First-principles data

DD-PBE0 run on oxygen interstitial defect in amorphous In-Ga-Zn oxide of metal composition In:Ga:Zn = 2:1:2, site hosting a peroxide anion at net defect charge 0, cation–O distances 2.00 Å (Zn) and 2.14 Å (In) for one atom, 1.93 Å (Zn) and 2.27 Å (In) for the other (remark: a learned potential made the glass; not checked against measurements, and a related check on crystals missed; one site in one model) finished: charge-state transition level (0/2-) under the CBM = 0.72 eV, charge-state transition level (0/2-) referenced to the VBM = 2.44 eV
HSE06 hybrid DFT run on V_O defect in amorphous InGaZnO4, averaged over 3 sites with 1 Ga and 2 Zn around the O site (remark: a learned potential made the glass; not checked against measurements; the RPA puts such levels lower in energy; some of its traps are shallow in r2SCAN, and may ionise in a larger cell) finished: charge-state transition level (2+/0) under the CBM = -0.23 eV, EC − ε(+2/0) after any downhill hop in each charge state = -0.28 eV, Ec − Et(+2/0), both charges kept at one site = -0.23 eV
DD-PBE0 run on hydrogen interstitial defect in amorphous In-Ga-Zn oxide of metal composition In:Ga:Zn = 1:2:1, 171-atom model no. 4 (remark: a learned potential made the glass; not checked against measurements) finished: (+1/-1) transition level below the conduction band minimum (most stable site for each charge state, hydride only for charge -1) = -0.46 eV, depth of the thermodynamic transition level ε(+1/-1) below the CBM, using the most stable site for each charge = -0.26 eV
HSE06 (relaxed in HSE06) run on Cl_O in amorphous In-Ga oxide (In:Ga = 3:1), mean across sites (remark: a learned potential made the glass; not checked against measurements; some sites trap no further electrons; some of its traps are shallow in r2SCAN, and may ionise in a larger cell) finished: charge-state transition level (1+/1-) under the CBM = -0.78 eV